DFT results

1. the asymmetric 43.2° grain boundary (5 -8 4)/(-10 -2 1) (Σ35) in fluorite AuAl2: r2SCAN meta-GGA ΔV/A 0.11 Å, smallest distance between two Al atoms 2.59 Å, shortest Al-Au contact 2.51 Å, smallest distance between two Au atoms 2.82 Å